Simulation summary

beta′-MoO$_3$ | r²SCAN+U | Fröhlich coupling α of the electrons 2.48 | binding of the electrons' large polaron 169.9 meV | mass of the electrons' large polaron 1.380 mₑ | electronic permittivity behind the polarons 5.43 | mean energy of the longitudinal polar phonons 68 meV